Computed values

CdZrZn2 in P4/mmm, on the lattice of MgZrZn2; PET-MAD-S 1.6 (machine-learned potential) (remark: without LO-TO splitting); highest phonon wavenumber at q = 0 (without LO–TO splitting): 194 cm⁻¹
Hg6S3Se2Te in P31m; PBEsol; elastic modulus C44: 11.73 GPa; νH: 0.377; longitudinal sound speed in the polycrystalline material: 3.008 km s⁻¹; shear sound speed (polycrystalline): 1.336 km s⁻¹; θD from the mean sound velocity: 147.9 K
Ga2InNi3Ti3 in Amm2; SG4; volume: 14.2 A^3/atom
In3Pd2Mg in P6/mmm; MGGAC; D(E) averaged from about 0.2 eV below to about 0.2 eV above EF: 0.348 states/eV per atom
AlInSc4N6 in C2/m; PET-OMat-S (machine-learned potential); polycrystalline shear modulus in the Voigt-Reuss-Hill approximation: 127.2 GPa; Young's modulus (Voigt–Reuss–Hill average): 312.9 GPa; νH: 0.230; longitudinal sound speed in the polycrystalline material: 8.544 km s⁻¹; shear sound speed (polycrystalline): 5.059 km s⁻¹; θD from the mean sound velocity: 743.6 K
CdI2-type SiS2; LDA; calculated Eg: 1.22 eV
InP, -0.75% (110) biaxial strain; r²SCAN+D3(BJ); calculated smallest valence-to-conduction band gap at the same k-point: 1.035 eV; vs measured: unstrained InP (sphalerite, F-43m): band gap 1.35 eV (at Γ)
TiAu3 in I4/mmm; r2SCAN; D(E) averaged from about 0.2 eV below to about 0.2 eV above EF: 0.750 states/eV per atom; average Fermi velocity: 3.686 10⁵ m/s; ħω_p (directional average): 4.333 eV; unscreened plasma energy in the basal plane: 4.588 eV; c-axis Drude plasma frequency: 3.774 eV; bulk resistivity × MFP, directional mean: 10.94 10⁻¹⁶ Ω m²
PdCu5 in R32; PBEsol+SOC; D(E) averaged from about 0.2 eV below to about 0.2 eV above EF: 0.347 states/eV per atom
Cd2Zn3BeS4Se2 in P1; HSE06; longitudinal sound speed in the polycrystalline material: 4.816 km s⁻¹; shear sound speed (polycrystalline): 2.519 km s⁻¹; θD from the mean sound velocity: 302.0 K
SnCuAu2 in R3m, -1.5% (10-10) biaxial strain; SG4; volume: 18.3 A^3/atom
Ga5InBAs7 in R3m, +1.5% uniaxial deformation along [0001]; HISS; volume: 22.1 A^3/atom
ScInN2 in R-3m; r2SCAN; electron effective mass: 0.73 m0
La2NSeF in C2/m; PBEsol; compression modulus: 63 GPa
AlWO4 in C2/m, +2% biaxial (001) strain at constant perpendicular cell length; HSE06; calculated Eg: 2.25 eV
Cs3PS4 in I-43m; HSE06+BSE; Eb^exc of the direct-exciton ground state: 1.306 eV
SnLiRbCl6 in P312; r²SCAN+D3(BJ); calculated Eg: 3.59 eV
Ca2Pt3Sn in R-3m; PBEsol (remark: without LO-TO splitting); highest phonon wavenumber at q = 0 (without LO–TO splitting): 238 cm⁻¹
BaKSb in P4/nmm; MVS; optical transition energy (median): 3.839 eV
Hf2SnS4Se2 in P-3m1; vdW-DF; frequency of the lowest Γ-point optical mode (negative values denote imaginary frequencies): 14.33 cm⁻¹
GaAl3N4 in P-43m; PET-OMat-S (machine-learned potential); directionally averaged lattice thermal conductivity κL at 300 K: 103.7 W/m·K; isotopically pure lattice thermal conductivity κ_pure at 300 K, averaged over x, y and z: 109.2 W/m·K
KInS2 in R3m; MGGAC; electron effective mass: 0.59 m0
SnBe2SiP4 in I-4, +3% biaxial (001) strain at constant perpendicular cell length; PBEsol; strain energy per atom: 19.21 meV atom⁻¹; average in-plane normal stress (+ tensile, − compressive): 5.373 GPa
NaK2I3 in P-3m1; PET-OMat-S (machine-learned potential); frequency of the lowest Γ-point optical mode (negative values denote imaginary frequencies): 37.68 cm⁻¹